Calculated properties

Q: What does DFT (LDA) give for Ti2NiAl3 (space group No. 194) (remark: doubtful)?
A: The magnetic moment per atom is 0.00 μB per atom.